Calculated properties

At the DFT-r2SCAN level, an O atom (bonded to 1 In, 1 Ga and 1 Zn; 2.48 Å from the defect) at interstitial H (charge -1; as H on metal; nearest metals Ga at 1.7 Å, Ga at 2.0 Å, Zn at 2.9 Å, Ga at 2.9 Å and Ga at 3.4 Å) in low-density a-InGaZnO4 (ρ = 5.53 g/cm³) (remark: such values missed their lab check; a learned potential made the glass; usually not the lowest form at this charge; includes a lasting rearrangement of the glass) shows a nuclear quadrupole coupling constant C_Q of ¹⁷O of 4.01 MHz and a η (EFG) of 0.18.